BaMg3GeN4 (Cm), (010) surface by r2SCAN => ionization potential (IP) 3.72 eV
O8SiSn6(10-10) surface (P63mc, #186) by r2SCAN => ionization potential (IP) 5.21 eV
Mg3HgTe4 (I-42m), (102) surface by r²SCAN+rVV10 => ionization potential (IP) 5.84 eV
AlCd3InO6(11-20) surface (R3m, #160) by r2SCAN => ionization potential (IP) 5.44 eV